[RPBE//r²SCAN+rVV10] Si(001)-2×1, otherwise covered with H, at +1.5% in-plane strain, reaction Cl* + H* → HCl(g) (recombinative desorption) at neighbouring atoms of two dimers in one row (Si-Cl and Si-H), lateral cell area of 2.44 nm² (remark: r2SCAN+rVV10 missed its lab check on barriers; a lower path may exist): barrier height = 2.70 eV, energy barrier of the reverse surface reaction, from adsorbed products = -0.13 eV, energetic span of the reaction path, desorption included (largest rise from any state to a later one) = 2.83 eV
[RPBE//r²SCAN+rVV10] Cl/Si(001)-(2×1) with ε∥ = −3.0%, reaction Ge (second layer) + Si (top layer) → Ge (top layer) + Si (second layer) (direct exchange between the top two layers; the two bonded atoms swap places directly, with no adatom or vacancy to help), lateral cell area of 2.22 nm² (remark: not checked against measurements; a structure isn't fully relaxed): barrier height = 2.72 eV, reverse activation energy = 2.44 eV, E_a,overall (largest energy increase from any state to a later one) = 2.72 eV